First-principles data

compound, space group, method, result
CdHg3Se2Te2, Cmm2, Stillinger-Weber (force field), "isotropic shear modulus μ (Hill approximation) 17.95 GPa; Young's modulus (Voigt–Reuss–Hill average) 47.73 GPa; Poisson's ratio ν_H in the Hill approximation 0.329; v_L (polycrystal) 3.048 km s⁻¹; speed of sound (shear waves, polycrystal) 1.538 km s⁻¹; Debye temperature from elastic constants 163.7 K"
CdAlPSe, R3m, PET-OMat-S (machine-learned potential), isotropic shear modulus μ (Hill approximation) 29.06 GPa; Young's modulus (Voigt–Reuss–Hill average) 75.15 GPa; elastic modulus C11 99.81 GPa; elastic modulus C12 37.75 GPa; elastic modulus C13 36.49 GPa; elastic modulus C33 126.0 GPa
ordered Sc0.5Al0.5YN2, P2/m, MACE-MPA-0 (machine-learned potential), "isotropic shear modulus μ (Hill approximation) 106.6 GPa; Young's modulus (Voigt–Reuss–Hill average) 266.7 GPa; Poisson's ratio ν_H in the Hill approximation 0.251; v_L (polycrystal) 7.907 km s⁻¹; speed of sound (shear waves, polycrystal) 4.560 km s⁻¹; Debye temperature from elastic constants 651.6 K"
Cs2Ba2BiSb, P-4m2, DFT (PBEsol), isotropic shear modulus μ (Hill approximation) 5.34 GPa; Young's modulus (Voigt–Reuss–Hill average) 14.51 GPa; elastic modulus C11 23.83 GPa; elastic modulus C12 16.30 GPa; elastic modulus C13 11.22 GPa
CsSrInCl6, P312, optB88-vdW, isotropic shear modulus μ (Hill approximation) 4.39 GPa; Young's modulus (Voigt–Reuss–Hill average) 11.88 GPa; elastic modulus C11 27.77 GPa; elastic modulus C12 18.85 GPa; elastic modulus C13 11.27 GPa
α-MgSO4, -, DFT (r2SCAN), "isotropic shear modulus μ (Hill approximation) 58.13 GPa; Young's modulus (Voigt–Reuss–Hill average) 140.3 GPa; Poisson's ratio ν_H in the Hill approximation 0.207; v_L (polycrystal) 7.177 km s⁻¹; speed of sound (shear waves, polycrystal) 4.362 km s⁻¹"
Sn3MnO, Pm-3m, MACE-MPA-0 (machine-learned potential), isotropic shear modulus μ (Hill approximation) 24.33 GPa; Young's modulus (Voigt–Reuss–Hill average) 66.17 GPa; elastic modulus C11 126.7 GPa; elastic modulus C12 54.68 GPa; elastic modulus C44 18.62 GPa; Poisson's ratio ν_H in the Hill approximation 0.360
Ta3Nb3Mo2WMn3, Imm2, MACE-MPA-0 (machine-learned potential), isotropic shear modulus μ (Hill approximation) 91.43 GPa; Young's modulus (Voigt–Reuss–Hill average) 245.4 GPa; frequency of the highest optical mode at Γ in the computed cell 234.1 cm⁻¹; ΔE_mix vs. F-43m TaNbMoMn and F-43m TaNbWMn 1.709 meV/atom; Poisson's ratio ν_H in the Hill approximation 0.342; v_L (polycrystal) 5.651 km s⁻¹
Ca4AsTe2Cl, I4/mmm, PET-MAD-S 1.6 (machine-learned potential), isotropic shear modulus μ (Hill approximation) 23.44 GPa; Young's modulus (Voigt–Reuss–Hill average) 57.79 GPa; elastic modulus C11 89.59 GPa; elastic modulus C12 15.02 GPa; elastic modulus C13 17.68 GPa; elastic modulus C33 52.74 GPa
ordered In0.2Al0.8Sb, R3m, PET-OMat-S (machine-learned potential), isotropic shear modulus μ (Hill approximation) 24.78 GPa; Young's modulus (Voigt–Reuss–Hill average) 62.86 GPa; elastic modulus C11 82.08 GPa; elastic modulus C12 29.11 GPa; elastic modulus C13 23.51 GPa; elastic modulus C33 91.10 GPa
La2GeTiO6, R-3, MACE-MPA-0 (machine-learned potential), isotropic shear modulus μ (Hill approximation) 33.97 GPa; Young's modulus (Voigt–Reuss–Hill average) 93.49 GPa; elastic modulus C11 220.9 GPa; elastic modulus C12 138.5 GPa; elastic modulus C13 69.19 GPa; elastic modulus C33 170.6 GPa
MgY2GeO6, R-3, PET-OMat-S (machine-learned potential), isotropic shear modulus μ (Hill approximation) 68.20 GPa; Young's modulus (Voigt–Reuss–Hill average) 172.7 GPa; elastic modulus C11 263.2 GPa; elastic modulus C12 108.5 GPa; elastic modulus C13 41.29 GPa; elastic modulus C33 219.3 GPa